DFT results

Q: What does r²SCAN give for the Ca_Y–N_O pair in cubic Y2O3 (Ia-3) (remark: the host may rearrange around Ca_Y–N_O(+5); Ca_Y–N_O(+5) may not be converged)?
A: The transition level above valence band (+5/+3) is -0.58 eV.